DFT results

## fluorine at the coincidence-lattice interface of molybdenum (110) with the titanium-terminated (111) face of TiN, site of lowest segregation energy, one solute atom per 0.98 nm², near-coincidence match of 14:13 surface cells, in-plane rotation 0.8°, misfit accommodated by straining TiN 0.2% and -2.7%
r²SCAN results
remark: an idealized interface, with no sites tried inside the TiN
d_min(F-Ti) at the F solute: 2.02 Å
d_min(F-Mo) at the F solute: 2.19 Å
d_min(F-N) at the F solute: 2.64 Å
QTAIM charge of the F solute: -0.85 e
Hirshfeld magnetic moment on the F solute atom: 0.00 μ_B
atomic volume of the F solute (Voronoi): 10.3 Å3

## F at the coincidence interface of Rh(111) with TiN(001), most stable site, one solute atom per 1.00 nm², matched at 16:11 surface cells, rotated by 4.3°, TiN strained by 2.4% and -0.8%
r²SCAN results
remark: an idealized interface, with no sites tried inside the TiN
d_min(F-Ti) at the F solute: 1.93 Å
d_min(F-Rh) at the F solute: 2.47 Å
QTAIM charge of the F solute: -0.76 e
atomic volume of the F solute (Voronoi): 14.2 Å3